Simulation summary

Formula, Symmetry, Method, Computed band-gap energy [eV]
IrRh2Pt12, "I4/m, No. 87", TPSS, 0.0